Simulation summary

Formula; Space group; System; Functional; Remark; Result; experimental value
Ba10InAl10Bi; Pmm2; -; r2SCAN+rVV10; -; density of states within about 0.4 eV of the Fermi energy 0.452 states/eV per atom; -
Ta2AsP; P-6m2; -; PET-MAD-S 1.6 (machine-learned potential); -; "elastic tensor component C44 161.7 GPa; Voigt-Reuss-Hill Poisson ratio ν_VRH 0.236; polycrystalline longitudinal sound velocity 5.087 km s⁻¹; polycrystalline transverse sound velocity 2.990 km s⁻¹; θ_D from elastic constants 387.5 K"; -
Al3InB2N6; P1; -; GGA-PBEsol; -; static dielectric constant ε_0 10; -
PtPdSi2; P2_1/m; (010) surface, slab thickness = 5.4 Å; PET-OMat-S (machine-learned potential); -; specific surface energy 1.3 J/m²; -
KLaO2; R-3m; substitutional Y on the La site (Y_La), site fraction 1/7; PW91; -; "calculated widest gap in the density of states around E_F 3.863 eV; calculated ε(lowest unoccupied) − ε(highest occupied) 3.863 eV"; -
Si2CGe; P3m1; -; PET-MAD-S 1.6 (machine-learned potential); -; atomic volume 15 A^3/atom; -
Cu3Al2; C2/m; (001) surface, 8.5 Å film; EAM (force field); -; specific surface energy 1.6 J/m²; -
HfZr2Se6; R-3; two-dimensional structure, number of layers: 1; PBE+D3(BJ); -; electron affinity 5.1 eV; -
TiVSi2; Immm; (100) surface, slab thickness = 5.1 Å; GGA-PBE; -; density of states within about 0.2 eV of the Fermi energy 0.759 states/eV per atom; -
cubic CaF2; -; -; HSE06@PBE; -; "calculated widest gap in the density of states around E_F 9.215 eV; calculated ε(lowest unoccupied) − ε(highest occupied) 9.215 eV"; band gap 12.6 eV
HfZrN2; P4/mmm; (110) surface, slab thickness = 9.1 Å; LDA; doubtful: it includes the strain energy of another functional's geometry; specific surface energy 1.9 J/m²; -
Mg2ZnCl6; C2/m; two-dimensional structure, thickness of 2 layers; HSE06@PBE; -; calculated E_g 6.4 eV; -